Computed values

amorphous In-Ga-Zn-O (In:Ga:Zn = 1:2:1), Ga atom (with a share of the trapped electrons; neighbours O at 1.91, 1.91 and 1.95 Å; nearest metal Ga at 2.48 Å; 1.52 Å from the defect) at an O vacancy (charge 0; the missing O was bonded to 1 In and 2 Ga; nearest metals Ga at 1.5 Å, Ga at 1.8 Å, In at 2.9 Å, In at 2.9 Å and Zn at 3.2 Å) by r2SCAN (remark: a learned potential made the glass) -> Δn_s in the atomic sphere relative to the same atom without the defect 0.09
BH₃* → BH₂* + H* step on rhodium(111) carrying 2.5 preadsorbed N,N'-dimethylacetamidinate (Me-amd) ligands per nm², 1.57 nm² cell, Me-amd: N,N'-dimethylacetamidinate by r2SCAN+rVV10//rev-vdW-DF2 (remark: the same calculation in rev-vdW-DF2 missed its lab check on clean surfaces' barriers; the slab's lower magnetic state isn't used) -> activation energy (E_a) relative to the adsorbed reactant state 0.13 eV, reverse activation barrier from the separately adsorbed products 0.26 eV
a-ZrO₂/a-SiO₂ interface with a nearby oxygen vacancy, within a-SiO₂, 5.6 Å beyond interface 2, first shell of 2 Si by HSE06 (remark: one site in one model; a metastable level; includes a wider rearrangement of the stack; not converged with the cell's size; this method missed its lab check; includes rebonding) -> vertical charge transition level above the VBM of amorphous ZrO₂ (charge +1 → +2) 0.94 eV, Franck-Condon shift in the final state of the +1 → +2 charge transition 2.12 eV, configuration-coordinate difference ΔQ between the +2 and +1 charge states 3.8 amu^½ Å
ZnF₂(110) surface, ligand transfer F* + B(CH3)3 → CH3* + BF(CH3)2, which hands CH3 to a top Zn atom (originally bonded to 5 F), in-plane supercell area: 1.65 nm2 by ωB97M-V//r2SCAN+rVV10 (remark: r2SCAN+rVV10 missed its lab check on barriers) -> intrinsic barrier from the adsorbed state 1.10 eV, E_TS − E_separated reactants 0.30 eV, barrier for the reverse step, starting from the adsorbed products 0.47 eV, E_a,overall (largest rise from any state to a later one, incl. desorption) 1.44 eV
bare Ir(111), Br atom (bonded to Ti) of intact adsorbed TiBr4, coverage 0.98 per nm² by r2SCAN on r2SCAN+rVV10 geometries -> initial-state Bader charge of Br (no core hole) -0.52 e, Q_Bader of Br (final state, incl. core-hole charge) 0.05 e, adsorbate Bader electron gain in the core-hole state (overstates charge transfer) 0.68
α-cristobalite SiO₂(101) slab bearing 4.9 single silanols (≡Si-OH) per square nanometer of surface, band of the C-C stretch of CH bonded to two C and Zr (the lower in wavenumber of 2 such; one mode per cell) at the reacting site after the step O-SiMe3* + ZrCp(NMe2)3 → O-Zr(C5H5)(NMe2)2* + SiMe3(NMe2) (earlier: SiMe3(NMe2) binds at O-H and loses NMe2 as HNMe2), slab model with a cell area of 1.6 nm² by rev-vdW-DF2 (remark: the product may have lower forms) -> average length of the stretching bonds 1.421 Å
initially adsorbate-free Al(110) slab with F added at an areal density of 26.7 nm⁻², recoil ejection of F from the surface, T = 0 K, cell area A = 0.90 nm², outward recoil ⊥ surface, outermost F bound to 2 substrate Al atoms by PBEsol on r2SCAN geometries (remark: the same calculation in r2SCAN missed its lab check on differences between elements' cohesive energies) -> unrelaxed binding energy of F (cost of removal as a neutral atom, all atoms fixed) 8.02 eV
clean GaN(101̄0), C atom (bonded to H, 2 C and Mg; one of 4 alike) of intact adsorbed MgCp2, θ = 1.01 nm⁻² by HSE06 ΔSCF on r2SCAN+rVV10 geometries (remark: its lab check passed, but had no case like this; partly dissociated, with a bond stretched by over 18%) -> C 1s BE (vs. E_vac of the adsorbate-free surface, one-point calibration to experiment) 289.73 eV